DFT results

We ran PBE+D3(BJ) on ordered InTe0.5Se0.5 [No. 160] and found that its volume per atom is 32.3 A^3/atom.
We ran r2SCAN+D3(BJ) on ordered W0.5Mo0.5SSe [No. 187] (+0.5% uniaxial strain along [1-100]) and found that its volume per atom is 19.2 A^3/atom.
We ran SevenNet-l3i5 (machine-learned potential) on Ti4NbN5 [No. 12] (+2% biaxial strain in the (010) plane) and found that its volume per atom is 10.1 A^3/atom.
When NaAs [No. 19] is calculated with GGA-PBEsol, the volume per atom is 23.9 A^3/atom.